Simulation summary

Crystal	Symmetry	Case	Theory	Remark	Result	lab value
monoclinic As7Sb	Pm	+0.5% biaxial strain in the (100) plane	PBE+D3(BJ)	-	strain energy 0.276 meV per atom; average in-plane stress (σ_xx + σ_yy)/2 (tensile > 0) 0.393 GPa	-
GePTe2Ti	-	freestanding sheet	rev-vdW-DF2	-	wavenumber of the lowest-lying optical phonon at the Brillouin zone centre (negative if imaginary) 40.80 1/cm	-
SnGe	F-43m	-1% uniaxial strain along [111]	DFT-PBE	-	volume per atom 29.8 Å³ per atom	-
pyrochlore Lu2O7Zr2	Fd-3m	-	DFT-PBEsol	-	hole effective mass (harmonic mean over directions) 1.220 mₑ; modulus of rigidity (Hill average) 92.00 GPa; aggregate Young's modulus Y (VRH) 235.6 GPa; elastic stiffness c11 321.5 GPa; elastic stiffness c12 107.1 GPa	-
orthorhombic MnS	Cmc21	+1.5% uniaxial strain along [100]	DFT-PBEsol	-	a 3.877 Å; cell parameter along the b axis 6.362 Å; length of lattice vector c 6.314 Å; density 3.711 g/cm3; mean distance to the closest neighbouring atom 2.320 Å; minimum first-shell distance around S 2.320 Å	unstrained MnS (Fm-3m): density 4.05 g/cm³ (298 K)
chalcopyrite AgAlSe2	-	-4.5% biaxial strain in the (100) plane	PBE+D4	without LO-TO splitting	highest phonon wavenumber at q = 0 (without LO–TO splitting) 377 1/cm	-
hcp Ru	P63/mmc	-	revPBE+SOC	-	calculated band-gap energy 0.00 eV	band gap 0 eV (hexagonal, a metal, no gap)
orthorhombic AgAsLi2	Cmcm	-	DFT-PBE	-	density 4.546 g/cm3; mean distance to the closest neighbouring atom 2.619 Å; a 7.686 Å; cell parameter along the b axis 6.820 Å; length of lattice vector c 5.481 Å; average distance from the As site to its 10 nearest neighbors 2.820 Å	-